vacant Ge site near the interface between a SiO2 layer and the underlying Si0.75Ge0.25(001) held at the in-plane lattice constant of Si, 0.5 Å into the Si0.75Ge0.25 from interface 1, at a site bonded to 1 Ge + 3 Si by TASK (remark: one site in one model; one charge is only metastable; includes a wider rearrangement of the stack; a lower state of another sort isn't counted; the same calculation in HSE06 missed its lab check) → (0/-2) charge transition level above the VBM of Si0.75Ge0.25 1.52 eV, (-1/-2) charge transition level above the VBM of Si0.75Ge0.25 1.45 eV